DFT results

According to HSE06, K$_2$CuN [Pnma] has a computed minimum direct band gap of 1.27 eV and a mass per unit volume of 3.12 g cm⁻³.